Compound; Symmetry; Functional; Theoretical min. direct gap [eV]
LaAlGeN2O2; P3m1; DFT-HSE06; 2.356